Computed values

With rev-vdW-DF2, we obtain for YHF (P4/nmm) a formation energy from the elements of -2.23 eV/atom.
Calculations on Sc3S4 (Cmmm) with r2SCAN+rVV10 yield a formation energy from the elements of -2.24 eV/atom.
With revTPSS, we obtain for Fe5Si3 (Cmmm) a formation energy from the elements of -0.52 eV/atom. Experimentally, Fe5Si3 (P63/mcm) has a formation enthalpy of -245 kJ/mol (298 K).
Calculations on CdPt5Ra4 (C2/m) with PBEsol yield a formation energy from the elements of -0.55 eV/atom.
With r2SCAN, we obtain for Y5Ir2Pb (I4/mcm) a formation energy from the elements of -0.78 eV/atom.
With rev-vdW-DF2, we obtain for Ba8Bi3C6H6Te3I4F15 (P3) a formation energy from the elements of -2.16 eV/atom.
With r2SCAN, we obtain for Mo2MgO7 (Pa-3) a formation energy from the elements of -2.31 eV/atom.
Calculations on CuIn5Te8 (I-4m2) with r2SCAN+rVV10 yield a formation energy from the elements of -0.40 eV/atom.